Calculations on CaNiSi [P4/nmm] with r²SCAN yield a bulk elastic modulus of 68 GPa. Calculations on Au₂Ga₂Sb [P3̄m1] with r²SCAN yield a bulk elastic modulus of 79 GPa. Calculations on KLaCr₂O₈ [P2₁/c] with r2SCAN+U yield a bulk elastic modulus of 42 GPa. With r²SCAN, we obtain for Ga₃AlSb₄ [P4̄3m] a bulk elastic modulus of 54 GPa.